theta-Al₂O₃ in C2/m, monoclinic, (001)-oriented surface, thickness t = 10.9 Å by r²SCAN+D4 → electron affinity 3.39 eV; vs expt.: Al2O3 (phase not stated): electron affinity 1.35 eV
ordered Sn₀.₅Si₀.₅ in P1, triclinic by r²SCAN → density of states within about 0.4 eV of the Fermi energy 0.101 states/eV per atom
HfTiN₂Br₂ in P2₁/m, monoclinic by PBE+D3(BJ) → volumetric mass density 5.831 g/cc, nearest-neighbor distance averaged over all atoms 2.239 Å, unit cell dimension a 8.028 Å, b lattice parameter 3.467 Å, lattice constant c 9.356 Å, conventional unit cell angle β 115.0 °
AlIn₂Ga₉N₁₂ in P31m, trigonal by PBEsol → hole effective mass m_h* harmonically averaged over directions 0.445 mₑ, energy of mixing ΔE_mix (reference states: InGa₃N₄ and AlGa₃N₄, both in space group P3m1) -9.853 meV/atom
ZrTiO4 in C2/m, (100) surface, 10.3 Å film by PBE → surface energy per unit area 1.05 J m-2
Al₂Ti in Fm-3m, cubic, (111)-oriented surface, thickness t = 10.7 Å by vdW-DF-cx (remark: doubtful: it includes the strain energy of another functional's geometry) → surface energy per unit area 0.97 J m-2
Al5GaN4P2 in P31m, Pb substituting for Al (3-fold site), 20% Pb by PBEsol → calculated maximum bandgap in the neighbourhood of the Fermi energy 0.770 eV, calculated HOMO-LUMO energy gap ΔE_HL 0.000 eV
HfTi₂N₃ in I4/mmm, tetragonal, (110)-oriented surface, thickness t = 8.7 Å by vdW-DF-cx → density of states within about 0.2 eV of the Fermi energy 0.490 states/eV per atom
ScAlN2 in C2/m by PBEsol → unit cell dimension a 10.03 Å, b lattice parameter 3.024 Å, lattice constant c 5.265 Å, volumetric mass density 4.212 g/cc, nearest-neighbor distance averaged over all atoms 2.094 Å, conventional unit cell angle β 99.47 °
Na₃Ag₂Cl₅ in Immm, orthorhombic by PBE+D3(BJ) (remark: doubtful) → hole effective mass m_h* harmonically averaged over directions 1.206 mₑ
YPtZn in I4mm, (110) surface, 12.4 Å film by MACE-MPA-0 (machine-learned potential) → surface energy per unit area 0.78 J m-2
In₂GaN₂As in P3m1, trigonal by PBEsol → unit cell dimension a 3.583 Å, lattice constant c 9.437 Å, volumetric mass density 6.367 g/cc, nearest-neighbor distance averaged over all atoms 2.149 Å, shortest interatomic distance 1.945 Å